crystal & method & remark & electron barrier height [eV] & hole barrier height [eV] \\
\hline
Fm-3m ZrC(100) on I-42m Cu2WS4(001) & r2SCAN+rVV10 with HSE06 band edges & this method failed a lab check: a barrier's change between two metals on one substrate & 0.517 & 1.78 \\